{"formula": "PdGaF6", "sg": "P-1, no. 2", "case": "(010) facet, 7.5 Å film", "xc": "r2SCAN+SOC", "calculated band gap [eV]": 0.00}
{"formula": "wolframite-type InVO4", "case": "substitutional hydrogen on the oxygen site (4-fold site), 1 in 32", "xc": "HSE06", "net spin magnetic moment per cell [Bohr magnetons]": 1, "largest on-site spin moment [Bohr magnetons]": 0.782}
{"formula": "LaPdP", "sg": "P63/mmc", "xc": "PBEsol", "density of states N(E) averaged over approximately EF ± 0.2 eV [states/eV per atom]": 0.350}
{"formula": "Nb2WMo8", "sg": "C2/m, no. 12", "case": "(110) facet, 9.3 Å film", "xc": "r2SCAN+SOC", "density of states N(E) averaged over approximately EF ± 0.2 eV [states/eV per atom]": 0.802}
{"formula": "TlCuS", "sg": "P4/nmm, no. 129", "xc": "HSEsol", "calculated band gap [eV]": 0.58}
{"formula": "ordered Sn0.2Si0.8C", "sg": "P3m1, no. 156", "xc": "r²SCAN", "a-axis lattice constant [Å]": 3.176, "unit cell dimension c [Å]": 13.07}
{"formula": "LiCrBr4", "sg": "P2/m, no. 10", "case": "two-dimensional crystal, 3 layers", "xc": "HSE06", "orientationally averaged effective hole mass (harmonic average) [m₀]": 0.861, "largest on-site spin moment [Bohr magnetons]": 3.040}
{"formula": "Nb4Au", "sg": "C2/m", "case": "(100) surface, 20.2 Å film", "xc": "HSE06", "WF [eV]": 3.45}
{"formula": "HfPd3", "case": "slab model of the (0001) surface, about 12 Å thick", "xc": "TM", "density of states N(E) averaged over approximately EF ± 0.2 eV [states/eV per atom]": 0.254}
{"formula": "ordered ZnS0.5Te0.5", "sg": "Cm, no. 8", "xc": "HSE06", "calculated widest gap in the density of states around EF [eV]": 1.165, "calculated E_gap (HOMO-LUMO) [eV]": 1.165, "measured": "ZnS0.5Te0.5 (alloy): band gap 2.36 eV"}
{"formula": "Sc4AuGa3", "sg": "P4/mmm, no. 123", "case": "(110) facet, 11.8 Å film", "xc": "SevenNet-l3i5 (machine-learned potential)", "specific surface energy [J m⁻²]": 0.86}
{"formula": "AuCu2NiSn2", "sg": "C2/m, no. 12", "case": "(100) facet, 6.5 Å film", "xc": "r²SCAN", "specific surface energy [J m⁻²]": 0.85}
{"formula": "Co3Si2", "sg": "P-3m1, no. 164", "case": "(10-10) facet, 9.7 Å film", "xc": "HSE06", "calculated band gap [eV]": 0.00}
{"formula": "Sn6Te2Se3", "sg": "C2, no. 5", "xc": "r²SCAN", "enthalpy of formation [eV/atom]": -0.19}
{"formula": "Ba2V3O9", "sg": "P21", "xc": "r2SCAN+rVV10", "remark": "doubtful: it includes the strain energy of another functional's geometry", "enthalpy of formation [eV/atom]": -3.00}
{"formula": "Zr6GaBi2", "sg": "P-62m, no. 189", "xc": "HSE12s", "density of states N(E) averaged over approximately EF ± 0.4 eV [states/eV per atom]": 0.337}
{"formula": "Ba2CdTeO6", "sg": "Fm-3m, no. 225", "case": "neutral oxygen monovacancy, 30-atom cell, from the pure elements", "xc": "r2SCAN+D3(BJ)", "defect formation enthalpy ΔHf [eV]": 3.82}
{"formula": "AgZnIn", "sg": "P3m1, no. 156", "xc": "HSE06", "calculated band gap [eV]": 0.00}
{"formula": "Sc2In2S", "sg": "R-3m", "case": "neutral O interstitial, 35-atom cell, from the pure elements", "xc": "PBEsol", "defect formation enthalpy ΔHf [eV]": -3.67}
{"formula": "Cs2AgBiCl6", "sg": "I4/m, no. 87", "case": "(100) facet, 11.3 Å film", "xc": "HSE06", "calculated band gap [eV]": 2.54, "measured": "bulk Cs2AgBiCl6 (elpasolite (double perovskite), Fm-3m): band gap 2.77 eV (powder, indirect)"}
{"formula": "Ru2Co", "sg": "P-3m1, no. 164", "xc": "MS-B86bl", "remark": "doubtful: it includes the strain energy of another functional's geometry", "enthalpy of formation [eV/atom]": 0.20}
{"formula": "PtCuAl", "sg": "P-3m1, no. 164", "case": "(11-20) facet, 4.2 Å film", "xc": "rev-vdW-DF2", "calculated band gap [eV]": 0.00}
{"formula": "ZrSnTe4", "sg": "P2/m", "case": "sheet, 2 layers", "xc": "r2SCAN+D3(BJ)", "mean NN distance [Å]": 2.909, "vertical distance between the top and bottom atoms [Å]": 10.35, "average interlayer spacing [Å]": 6.823}
{"formula": "Ti2VSi2Ge", "sg": "Cmmm, no. 65", "case": "(010) facet, 10.7 Å film", "xc": "HSE06", "calculated band gap [eV]": 0.00}